Simulation summary

baddeleyite (ZrO₂), B_Zr, net charge -1, off-centre B in the optimised geometry, akin to an interstitial with an adjacent vacancy
functional: PBEsol (partly with r2SCAN force constants) + T-matrix
remark: not checked against measurements; the defect's scattering is probably a little low; a charged defect's resonance can depend on the cell's size; the host's anharmonic force constants fit less well than usual
lowest resonant phonon-scattering frequency (sharp or broad, from the scattering phase shifts): 5.7 THz

amorphous HfO2 with 6.7 OH per nm², then modified (OH replaced by Cl: 6.7 per nm²), recoil ejection of HfCl from the surface, kick along the outward normal to the group HfCl as a whole with ligands that it shared with its neighbours, which has 3 Hf-O, 3 Hf-Cl and 1 Cl-Hf bonds to the surface and whose Hf lies 3.66 Å below the highest atom, 1.19 nm² cell at 0 K, one trajectory after a recoil of 15.38 eV, the departing fragment being the kicked atoms with any ligands that hung on them, less any that have broken away
functional: r2SCAN molecular dynamics
remark: may be off, as the trajectory didn't conserve energy well; a learned potential made the glass
magnetic moment within the departing fragment's atomic spheres (at 179.74 fs): 0.00 μB
magnetic moment within the departing fragment's atomic spheres (at 227.74 fs): 0.00 μB
magnetic moment within the departing fragment's atomic spheres (at 296.69 fs): 0.00 μB
magnetic moment within the departing fragment's atomic spheres (at 376.18 fs): 0.00 μB
magnetic moment within the departing fragment's atomic spheres (at 436.18 fs): 0.00 μB
magnetic moment within the departing fragment's atomic spheres (at 505.14 fs): 0.00 μB

hydroxylated α-Al2O3(0001), with 15.3 bridging OH per nm², band of the bend of OH bonded to two Al (the 4th highest in wavenumber of 4 such; one mode per cell) at the reacting site after the step O-H* + Si(nPr)Cl3 → O-Si(nPr)Cl2* + HCl, 1.4 nm² cell
functional: PBEsol
remark: not checked against measurements; the product may have lower forms; less sure, as it couples to atoms that were held; rough, from few k-points
infrared intensity (per cell, summed over both in-plane directions): 45 km/mol

diamond-cubic Ge (space group Fd-3m), Sr on Ge's site, charge -2, Sr relaxed off the site, like an interstitial beside a vacancy, no free-carrier scattering, 1e20 defects/cm³
functional: r2SCAN + T-matrix and Boltzmann transport
remark: this method missed its lab check on dopants that give free carriers; rough, as an atom is too loosely held to be harmonic
mean phonon-defect scattering rate (0.5 THz): 0.40 ns⁻¹
mean phonon-defect scattering rate (1 THz): 27 ns⁻¹
mean phonon-defect scattering rate (1.5 THz): 65 ns⁻¹
mean phonon-defect scattering rate (2 THz): 140 ns⁻¹
mean phonon-defect scattering rate (3 THz): 110 ns⁻¹
mean phonon-defect scattering rate (4 THz): 63 ns⁻¹

bare β-Ga₂O₃(010), ordered monolayer of the amine C10H6F17N (R-NH2 → RNH2*, R = 1H,1H,2H,2H-perfluorodecyl), Γ = 2.91 molecules nm⁻², 2/cell
functional: rev-vdW-DF2
remark: this kind of calculation missed its lab check; such tilts were far too large
mean tilt of the tails from the surface normal: 40.5 degrees

amorphous In-Ga-O with In:Ga = 1:1, In atom (bonded to 6 O; 3.64 Å from the defect) at interstitial H (charge -1; as H on metal; nearest metals In at 1.8 Å, Ga at 2.9 Å, Ga at 3.0 Å, Ga at 3.2 Å and Ga at 3.3 Å)
functional: r²SCAN
remark: not checked against measurements; a learned potential made the glass; usually not the lowest form at this charge; without the cell's charged background, about 0.2 eV higher per unit of positive charge; with the core hole its sign may differ
initial-state In 1s binding-energy shift (relative to its element's mean in the defect-free film): 0.21 eV
initial-state In 1s binding-energy shift (relative to the same atom without the defect): 0.00 eV

amorphous In-Ga-Zn oxide (In:Ga:Zn = 3:2:1), O atom (bonded to 1 In and 2 Ga at 1.91 to 2.26 Å), defect-free, quenched sample 8
functional: r2SCAN with semicore states
remark: such values missed their lab check; a learned potential made the glass
quadrupole coupling C_Q of ¹⁷O: 5.63 MHz

c-BN, N_B, charge -1, spin 1/2, about Cs symmetry, nucleus: B with 4 N at 1.54 to 1.56 Å, 4.23 Å from the atom with the most spin, mean of 2 alike
functional: PBEsol on HSE06 geometries
isotropic ¹¹B hyperfine coupling a: 2.94 MHz
axial ¹¹B hyperfine coupling b (A∥ = a + 2b): 0.90 MHz
quadrupole coupling eQVzz/h of ¹¹B: 0.17 MHz
net spin on the atom (in its Voronoi cell): 0.004 electrons

clean Ir(111) surface, band of the antisymmetric N-C stretch of CH3 bonded to N (mixed with the rock of CH3 bonded to N; the higher in wavenumber of 2 such; one mode per cell) at the reacting site after the step SiMe3* → SiMe2* + Me* (earlier: SiMe3(NMe2) dissociates at its bond to NMe2), 1.0 nm² surface cell
functional: PBEsol
remark: the product may have lower forms
mean length of the stretching bonds: 1.463 Å

amorphous In-Ga-Zn-O (In:Ga:Zn = 2:3:1), In atom (with a share of the trapped electrons; neighbours O at 2.12, 2.19, 2.24 and 2.45 Å; nearest metal Zn at 2.67 Å; 4.18 Å from the defect) at interstitial H (charge -1; as a hydroxyl; nearest metals Ga at 2.3 Å, In at 2.8 Å, In at 2.8 Å, In at 2.9 Å and Ga at 2.9 Å)
functional: r²SCAN
remark: a learned potential made the glass; metals trap two of the electrons, and in HSE06 such forms are almost never as stable as charge +1; includes a lasting rearrangement of the glass
gain of s electrons in the atom's sphere (relative to the same atom without the defect): 0.10

a-HfAl₂O₅, one triplet O2 molecule
functional: r2SCAN+rVV10
remark: not checked against measurements; a learned potential made the glass; the search can miss sites where the gas takes an electron or reacts; in some cells the gas is partly an ion, which semilocal DFT favours, or some of the gas's spin passes to the glass
solution energy at the lowest site (from the free gas, negative if bound, median over 5 cells): 0.61 eV
solution energy at the lowest site with zero-point energy (from the free gas, negative if bound, median over 5 cells): 0.66 eV

thermal atomic layer deposition of MoSi₂ from MoOCl₄ followed by SiH₃Cl on the Mo/Si-terminated (110) surface of tetragonal MoSi₂, doses: 10 Pa for 2 s then 100 Pa for 10 s, with 5 s purges
functional: a mean-field microkinetic model on rev-vdW-DF2 (worse than guessing on published processes)
remark: this model missed its lab check; some by-products' volatility is assumed; no growth of MoSi2, with solid SiO2 favoured; that may be false, as this functional puts deposition too far uphill
net Mo growth per cycle (400 °C): 0.00 atoms/nm²
net Si growth per cycle (400 °C): 0.00 atoms/nm²

polar orthorhombic Hf₀.₅Zr₀.₅O₂ (Pca2₁) with N on 3.12% of anion sites, charge-compensated by vacancies on 1.56% of O sites, (111) film biaxially strained by -2%, one Hf₁₆Zr₁₆O₆₁N₂ SQS, P reversal in 32 f.u., lowest path found, path unconstrained
functional: HSE06 on r2SCAN+rVV10 geometries
remark: not checked against measurements
switching barrier: 29.7 meV per formula unit

c-BP, Pdᵢ
functional: DD-RSH-CAM
distance from the Pd atom to its nearest neighbour, B (charge +1): 1.99 Å
distance from the Pd atom to its nearest neighbour, B (charge 0): 2.05 Å

amorphous In-Ga-Zn oxide (In:Ga:Zn = 1:1:4), Zn atom (neighbours O at 1.85, 1.86 and 2.01 Å; nearest metal Zn at 2.86 Å; 2.15 Å from the defect) at an O vacancy (charge +2; the missing O was bonded to 1 In and 3 Zn; nearest metals Zn at 1.8 Å, Zn at 2.0 Å, Zn at 2.2 Å, In at 2.4 Å and Ga at 3.5 Å)
functional: r²SCAN
remark: such values missed their lab check; a learned potential made the glass; the sign means little, as η is near 1
quadrupole coupling C_Q of ⁶⁷Zn: 44.4 MHz
field-gradient asymmetry η: 0.92

amorphous In-Ga-O with In:Ga = 3:1, O atom (bonded to 3 In and 1 Ga at 1.85 to 2.60 Å), pristine, quenched model 5
functional: LAK on r2SCAN geometries
remark: such values missed their lab check; a learned potential made the glass
quadrupole coupling C_Q of ¹⁷O: 3.60 MHz

Zr diffusion along the (112̄2)[11̄00] symmetric tilt grain boundary in hcp Ru
functional: RPBE
remark: the same calculation in r2SCAN missed its lab check
migration barrier of the pair of substitutional Zr and a vacancy on Ru sites (along [1-100]): 2.58 eV
migration barrier of the pair of substitutional Zr and a vacancy on Ru sites (along [11-2-3]): 2.08 eV

single Ag adatom on the clean (0001) surface of α-quartz SiO₂, reconstructed into siloxane bridges
functional: HSE06+D3(BJ)//r2SCAN+rVV10
remark: the same calculation in r2SCAN+rVV10 missed its lab check on metal adatoms
adsorption energy from the free atom (negative if bound): -0.259 eV

HfO₂ with an interfacial layer of SiO₂ on Si₀.₇₅Ge₀.₂₅(001) strained to match silicon, O atom (bonded to 2 Si at 1.61 to 1.65 Å with an angle of 143°; 4.2 Å from the defect's centre; 0.6 Å into the amorphous SiO2 from the Si0.75Ge0.25/SiO2 interface at the channel's upper face) at a Si vacancy with added H (charge -1; 2.6 Å into the Si0.75Ge0.25 from the Si0.75Ge0.25/SiO2 interface at the channel's upper face) in a stack
functional: r2SCAN ΔSCF on HSE06 geometries
remark: atoms' shifts narrowly missed their lab check; one small model of the interface; the alloy is an ordered stand-in
core-level O 1s binding-energy shift (relative to the same atom without the defect): -0.21 eV

interstitial O near the interface of SiO2 on 4H-SiC(11-20), 1.1 Å into the 4H-SiC from interface 2, bonded to 2 Si at charge 0, bonded to 2 Si at charge -2
functional: HSE06
remark: one site in one model; its rebonding leaves an atom further out short of a bond; not converged with the cell's size; its depth differs with its charge; this method missed its lab check
transition level above valence band of 4H-SiC (-1/-2): 2.25 eV
transition level below conduction band of 4H-SiC (-1/-2): 0.88 eV
transition level above valence band of amorphous SiO2 (-1/-2): 4.38 eV
transition level below conduction band of amorphous SiO2 (-1/-2): 3.09 eV

aqueous-phase scission of the Si-O linkage by OH⁻ in the Si(CH₃)(OH)₂-OSiH₃ cluster representing an organosilicate low-κ dielectric, 1 M etchant, no further explicit water, associative path
functional: PBE0-D3(BJ)/SMD//B3LYP-D4
remark: this method missed its lab check; with so few waters the separated reactants lie too high, so the etchant seems too reactive
Gibbs energy of the reactant complex relative to the separated reactants (25 °C): -50.6 kJ/mol
Gibbs energy of the first transition state relative to the separated reactants (Si-O forms, 25 °C): 11.7 kJ/mol
Gibbs energy of the intermediate relative to the separated reactants (adduct, 25 °C): -16.6 kJ/mol
Gibbs energy of the second transition state relative to the separated reactants (Si-O breaks, 25 °C): -8.7 kJ/mol
Gibbs energy of the product complex relative to the separated reactants (25 °C): -51.1 kJ/mol

fivefold site of GaF₃(011̄2), ligand transfer F* + BCl3 → Cl* + BFCl2, which hands Cl to a top Ga atom (originally bonded to 5 F; already with 2 Cl in place of as many F), 2.01 nm² supercell
functional: r2SCAN+rVV10
remark: this method missed its lab check on barriers; a higher saddle may lie on the way; other bonds change too
activation barrier (from the adsorbed state): 1.98 eV
overall barrier (largest rise from any state to a later one, desorption included): 1.98 eV

elementary step SiBrCl₃* → SiCl₃* + Br* on the Si-terminated (210) surface of HfSi (cell with b < c < a)
functional: harmonic transition-state theory on r2SCAN+rVV10//rev-vdW-DF2
remark: the same calculation in rev-vdW-DF2 missed its lab check on barriers; the path may rise further; only an estimate, as no saddle converged
log10 of the forward rate constant in s⁻¹ (200 °C): 10.1
log10 of the forward rate constant in s⁻¹ (300 °C): 10.5
log10 of the forward rate constant in s⁻¹ (400 °C): 10.9
log10 of the backward rate constant in s⁻¹ (300 °C, per site at unit coverages): -8.7
log10 of the reaction probability per collision from the gas (300 °C): -0.1

H-terminated 2×1 surface of 3C-SiC(001), reaction SiHCl(g) + H* → SiH2Cl* (insertion in a surface bond) at a surface Si atom, 1.52 nm² supercell
functional: transition-state theory on r2SCAN+rVV10
remark: not checked against measurements
log10 of the rate of crossing the barrier in s⁻¹ (from the gas at 1 Torr, per free site, 1100 °C): 3.8
log10 of the rate of crossing the barrier in s⁻¹ (from the gas at 1 Torr, per free site, 1350 °C): 3.6
log10 of the rate of crossing the barrier in s⁻¹ (from the gas at 1 Torr, per free site, 1600 °C): 3.4
log10 of the rate constant of crossing the barrier in s⁻¹ (from the adsorbed state, 1100 °C): 12.3
log10 of the rate constant of crossing the barrier in s⁻¹ (from the adsorbed state, 1350 °C): 12.4
log10 of the rate constant of crossing the barrier in s⁻¹ (from the adsorbed state, 1600 °C): 12.4

RuAl (space group Pm3̄m, cubic), vacancy-mediated migration of Ca, Ru-site substitutional–vacancy pair, vacancy also on the Ru site
functional: PBEsol on r2SCAN geometries
remark: not checked against measurements; an upper bound; activation energies built on it missed their lab check
migration barrier (in all three dimensions): 2.33 eV
top of the highest hop in which the guest moves (above the lowest guest-vacancy pair): 0.84 eV

SiO2 on Si(001), Si dangling bond (backed by three Si, a centre of the Pb family) near the interface, 0.9 Å into the Si from interface 1, total charge 0, reaction: Si• + H2 → Si-H + H
functional: r2SCAN+rVV10
remark: one path at one site in one model; the released atom ends up bonded, not free; the products have a lower arrangement; the same calculation in HSE06 missed its lab check
reverse barrier: 0.34 eV
reaction energy (final less initial state): 0.15 eV

HfZrO₄ (space group Pc, monoclinic), Vac_Hf, total magnetization (μB): 1 for q = -3, 0 for q = -4
functional: r²SCAN
remark: one charge is never the lowest (negative U); the carrier changes its orbital on the way; the host also self-traps holes; from an extrapolated curve; such barriers missed their lab check, and real ones can be far lower
classical capture barrier from the configuration-coordinate curves (hole capture at charge -4): 0.02 eV

amorphous Ga-Zn-O with Ga:Zn = 2:1, H atom (neighbours Zn at 1.75 Å (which has 4 O); nearest O at 2.53 and 2.64 Å; H at 0.922 Å) at an O vacancy holding two H (charge +1; as H2; the missing O was bonded to 2 Ga and 2 Zn; nearest metals Ga at 2.2 Å, Ga at 2.3 Å, Zn at 2.3 Å, Zn at 2.4 Å and Zn at 3.4 Å)
functional: LAK on r2SCAN geometries
remark: not checked against measurements; a learned potential made the glass; this form is never the stable one in HSE06
isotropic ¹H hyperfine coupling: 177 MHz
principal ¹H hyperfine value (smallest in size): 165 MHz
principal ¹H hyperfine value (middle in size): 167 MHz
principal ¹H hyperfine value (largest in size): 198 MHz

short-circuited Pt(111)/wurtzite Al₀.₆₇Sc₀.₃₃N(0001)/Pt(111) capacitor, 8 cation planes thick, ordered alloy with zigzag chains of the rarer cation, fcc Pt strained to fit the film, abrupt single-domain model, polarized from bottom to top, with one added N atom in the bottom electrode, one per 55 Å², neutral cell
functional: r2SCAN+rVV10
remark: not checked against measurements
distance from the added N to the nearest Pt (after relaxation): 1.94 Å

Ge (Fd-3m) with Be on 0.781% of the Ge sites (3.4×10²⁰ cm⁻³), periodic array of neutral dopants, at the undoped r2SCAN lattice, no spin-orbit coupling, conduction band edge taken at L
functional: TASK on r2SCAN geometries
remark: not checked against measurements
Fermi level below the valence band edge (undoped host with as many holes in rigid bands): 0.361 eV
density of states at the Fermi level (undoped host with as many holes in rigid bands): 3.1e+21 per eV per cm³

amorphous In-Ga-Zn-O (In:Ga:Zn = 1:3:6), O atom (bonded to 2 In and 1 Zn; to 3 In and 1 Zn without the defect; 3.63 Å from the defect) at interstitial H (charge -1; as a hydroxyl; nearest metals Zn at 2.5 Å, Zn at 2.6 Å, In at 2.7 Å, In at 2.8 Å and In at 3.1 Å)
functional: r²SCAN
remark: such values missed their lab check; a learned potential made the glass; metals trap two of the electrons, and in HSE06 such forms are almost never as stable as charge +1
quadrupole coupling C_Q of ¹⁷O: -3.78 MHz
field-gradient asymmetry η: 0.64

low-density a-InGaZnO₄ model with ρ = 4.75 g·cm⁻³, O atom (bonded to 1 Ga and 2 Zn; 3.09 Å from the defect) at two interstitial H from a split H2 (charge 0; as one H on metal and a hydroxyl; the metals nearest to either H are Zn at 1.6 Å, Ga at 2.5 Å, Zn at 2.5 Å, Ga at 3.2 Å and In at 3.7 Å)
functional: r²SCAN
remark: such values missed their lab check; a learned potential made the glass
quadrupole coupling C_Q of ¹⁷O: 4.70 MHz
field-gradient asymmetry η: 0.77